DFT results

When BeUO4 (I41/amd) is calculated with DFT (r2SCAN), the formation energy is -3.09 eV per atom.